1. clean W(100), one impact of a neutral 25 eV He atom, incident along the normal, on a line that passes 1.86 Å from W at the top and 1.91 Å from W at the top, slab at 0 K, depths below the host's highest atom, negative above it: r²SCAN molecular dynamics (remark: one trajectory, not a mean) distance from the projectile to its nearest atom (at 12.3 fs) 1.20 Å, distance from the projectile to its nearest atom (at 14.8 fs) 1.49 Å, distance from the projectile to its nearest atom (at 38.7 fs) 1.04 Å, distance from the projectile to its nearest atom (at 49.2 fs) 1.24 Å, distance from the projectile to its nearest atom (at 91.6 fs) 1.37 Å, distance from the projectile to its nearest atom (at 149.1 fs) 1.42 Å
2. Si(111) surface terminated by one H per top-layer Si, after replacement of 5.2 per nm² of the H by F, one impact of a neutral 50 eV Ar atom, incident along the normal, on a line that passes 1.28 Å from F 1.6 Å above the top and 1.25 Å from Si 0.1 Å below the top, slab at 0 K, depths below the host's highest atom, negative above it: r²SCAN molecular dynamics (remark: one trajectory, not a mean) distance from the projectile to its nearest atom (at 27.3 fs) 2.03 Å, distance from the projectile to its nearest atom (at 32.3 fs) 2.14 Å, distance from the projectile to its nearest atom (at 60.4 fs) 1.64 Å, distance from the projectile to its nearest atom (at 130.7 fs) 2.87 Å, distance from the projectile to its nearest atom (at 351.2 fs) 3.10 Å, distance from the projectile to its nearest atom (at 553.8 fs) 2.73 Å
3. bare (0001) surface of β-Si₃N₄ in a reconstructed form, one impact of a neutral 25 eV C atom, incident along the normal, on a line that passes 1.78 Å from N 0.8 Å below the top and 0.46 Å from Si 1.9 Å below the top, slab at 0 K, depths below the host's highest atom, negative above it: r²SCAN molecular dynamics (remark: one trajectory, not a mean) distance from the projectile to its nearest atom (at 20.5 fs) 1.78 Å, distance from the projectile to its nearest atom (at 26.3 fs) 1.89 Å, distance from the projectile to its nearest atom (at 74.5 fs) 1.19 Å, distance from the projectile to its nearest atom (at 171.4 fs) 1.29 Å, distance from the projectile to its nearest atom (at 292.5 fs) 1.11 Å, distance from the projectile to its nearest atom (at 450.8 fs) 1.24 Å